rhombohedral Bi, (0001)-oriented surface, 15.5 Å film
functional: DFT (PBE)
work function: 3.82 eV
measured: Bi (rhombohedral, R-3m): work function 4.34 eV

CdZn2O3 in P3m1, #156, neutral zinc vacancy (site 3 of 4), 48-atom cell
functional: PBE+rVV10L
remark: doubtful: the moment doesn't fit the electron count, so bands are partly filled on this k-mesh
net spin moment of the cell: 1.686 μB
largest spin moment on one atom: 0.263 μB

C15 ZrFe2 in Fd-3m, #227, neutral iron vacancy, 24-atom cell
functional: DFT (PBE)
density of states within about 0.4 eV of the Fermi level: 0.961 states/eV per atom
spin polarisation near the Fermi level: -16.89 %
net spin moment of the cell: 21.38 μB
largest spin moment on one atom: 1.873 μB

w-AlN, (10-10)-oriented surface, 8.1 Å film
functional: DFT (PBEsol)
ionization energy: 5.69 eV
measured: AlN (P63mc): ionisation energy 9.5 eV (air-exposed epitaxial film, unchanged after sputter and anneal, synchrotron ARUPS)

CoCu3 in P4/mmm, #123, (110)-oriented surface, 3.5 Å film
functional: MACE-MPA-0 (machine-learned potential)
surface energy: 1.60 J/m2

Ga2AlBN2As2 in Pm, #6
functional: DFT (PBE)
density of states within about 0.4 eV of the Fermi level: 0.097 states/eV per atom

BiSb3Se4Te2, neutral Se vacancy (site 2 of 4) in a sheet, 20-atom cell
functional: DFT (PBEsol)
ionization energy: 4.92 eV

Al2CO in P-6m2, #187, (11-20)-oriented surface, 5.2 Å film
functional: HSE06@PBE
ionization energy: 5.40 eV

NbW2CrP2 in P4mm, #99
functional: DFT (PBE)
lattice constant a: 3.182 Å
lattice constant c: 8.660 Å

Sc4AlInN6 in Cmmm
functional: DFT (PBE)
volume: 11.3 Å³/atom

Al2GeSiO7 in Cm, (010) surface, 7.8 Å film
functional: DFT (PBEsol)
electron affinity: 4.53 eV

Ge3C2S2 in P3, #143
functional: DFT (LDA)
density of states within about 0.4 eV of the Fermi level: 0.179 states/eV per atom

KH2OBr2Cl in Pc, #7
functional: DFT (PBEsol)
remark: doubtful
hole mass (harmonic mean over directions): 4.149 m_e

spinel Ge3N4, neutral germanium vacancy (4-fold site), 28-atom cell, N-rich
functional: PET-OMat-S (machine-learned potential)
defect formation energy: 7.64 eV

Sn8Sb4Br3Cl in R-3m
functional: MACE-MPA-0 (machine-learned potential)
elastic constant C44: 10.88 GPa
highest zone-centre vibration of the computed cell: 106.5 cm⁻¹
energy of mixing from Sn2SbCl and Sn2SbBr in the R-3m structure: 0.932 meV/atom

ordered TaW0.5Mo0.5C2 in Amm2, #38
functional: DFT (PBE)
density of states within about 0.4 eV of the Fermi level: 0.533 states/eV per atom